Calculated properties

r²SCAN gives Ca2Au3Bi (Pmm2) a bulk modulus B of 58 GPa.
r2SCAN+rVV10 gives Sn4TeS3 (Pm) a bulk modulus B of 31 GPa.
r²SCAN predicts that VRuRhPt (Pmmm) has a bulk modulus B of 292 GPa.
r2SCAN+rVV10 predicts that Sr2GeSb2 (P2_1/c) has a bulk modulus B of 36 GPa.
r2SCAN+U gives Ca2ScCrO6 (P2_1/c) a bulk modulus B of 171 GPa.
r2SCAN+rVV10 gives C7H6N4NiS2 (P21/c) a bulk modulus B of 18 GPa.
r²SCAN predicts that ErIrSi (Pnma) has a bulk modulus B of 162 GPa.
r2SCAN+U predicts that MgFeRhO4 (P4122) has a bulk modulus B of 193 GPa.
r²SCAN predicts that Zr3Fe8Al (P3m1) has a bulk modulus B of 141 GPa.
r2SCAN+rVV10 gives C14H16N2O2S (P-1) a bulk modulus B of 14 GPa.
r²SCAN predicts that Ba4AgCuO6 (Cmcm) has a bulk modulus B of 82 GPa.
r²SCAN predicts that Hf2FeZn (P4/mmm) has a bulk modulus B of 128 GPa.
r²SCAN gives Ca2PdPtGe4 (Amm2) a bulk modulus B of 70 GPa.
r²SCAN gives BaTiNiP2 (I-4m2) a bulk modulus B of 76 GPa.
r2SCAN+rVV10 predicts that TlSe-type In0.5Ga0.5Se (I4/mcm) has a bulk modulus B of 37 GPa.
r2SCAN+rVV10 predicts that C7H14ClNO6 (P-1) has a bulk modulus B of 14 GPa.
r2SCAN+rVV10 predicts that Hg3Se2S (Cc) has a bulk modulus B of 56 GPa.
r²SCAN gives LaRhAuGe2 (P4/nmm) a bulk modulus B of 122 GPa.
r²SCAN gives Cu2PtO4 (C2/m) a bulk modulus B of 116 GPa.
r2SCAN+rVV10 gives La2As (I4/mmm) a bulk modulus B of 63 GPa.
r2SCAN+rVV10 predicts that KAs4O6Br (P6/mmm) has a bulk modulus B of 48 GPa.
r2SCAN+rVV10 gives MgCdSeS (R3m) a bulk modulus B of 56 GPa.
r²SCAN gives Hf2CoNi (Amm2) a bulk modulus B of 157 GPa.
r²SCAN predicts that TiCuSn2 (P4/nmm) has a bulk modulus B of 99 GPa.